HSE06 ΔSCF on r2SCAN+rVV10 geometries predicts that a C atom (in C5H13AlO; bonded to 3 H and Al; one of 2 alike) of reacted AlMe2(OiPr) (inserted into a surface Si-O bond) on dried non-crystalline SiO2 with strained, surface-exposed Si and free OH at an areal density of 1.4 nm⁻² (surface coverage 0.69 nm⁻²) (remark: its lab check passed, but had no case like this; one small patch, and a learned potential made the glass; the surface is metastable, as it has a lower form; other products may be lower) has a C 1s BE (vs. E_vac of the adsorbate-free surface, one-point calibration to experiment) of 289.03 eV.